Simulation summary

| formula | space group | system | method | remark | electron effective mass [electron masses] |
|---|---|---|---|---|---|
| VTaMgO<sub>6</sub> | Cm | - | HSE | doubtful | 2.23 |
| CrBa<sub>2</sub>O<sub>3</sub>F | P4/nmm | - | r2SCAN+rVV10 | - | 0.66 |
| alpha-ZrNCl | Pmmn | sheet, 3 monolayers | rVV10 | - | 0.37 |
| Sn<sub>3</sub>S<sub>4</sub>Se<sub>2</sub> | C2/m | - | rev-vdW-DF2 | doubtful | 0.33 |
| Mg<sub>12</sub>S<sub>10</sub>TeSe | C2 | - | HSE | - | 0.28 |
| Ga<sub>2</sub>MgS<sub>2</sub>Se<sub>2</sub> | P1 | - | TASK | - | 0.38 |
| ScInGaCrO6 | R3 | - | GGA-PBEsol | - | 0.42 |
| CaRb<sub>2</sub>Br<sub>4</sub> | C2/m | - | DFT-LDA | - | 0.34 |
| RhSbSe4 | C2/m | - | r²SCAN | - | 1.79 |
| Cs2RbI3Br6 | C2/m | - | GGA-PBEsol | - | 0.73 |
| WFeO<sub>4</sub>Cl | P4/nmm | sheet, 2 monolayers | TASK | not the ground state | 1.39 |
| LaBiO4 | C2/c | - | r2SCAN+D3(BJ)-ATM | - | 0.43 |
| K<sub>2</sub>RbP | Fm-3m | - | MS1 | - | 0.21 |
| MgCdZn3Te5 | R3m | - | r²SCAN | - | 0.12 |
| SrAsO<sub>3</sub> | C2/m | - | GGA-PBEsol | doubtful | 0.27 |
| As<sub>2</sub>S<sub>2</sub>O | C2 | - | r2SCAN+D3(BJ) | doubtful: it relaxed to a cell whose proportions differ from the given one's by over 8% | 0.50 |